DFT-HSE06 run on Li2TeCl6 (space group P-31m) finished: calculated E_g = 3.30 eV